Calculated properties

At the r2SCAN+rVV10 level, the (011) face of Ag1 Ba1 S1 Se2 Y1 (Cmcm, #63) (terminated by Ag over Se, from the bulk band edges) shows an ionization energy of 5.40 eV. At the DFT-HSE06 level, the (001) face of ordered AgGaTe1.5Se0.5 (C2, #5) (terminated by Ag over Te, from the bulk band edges) shows an ionization energy of 5.34 eV.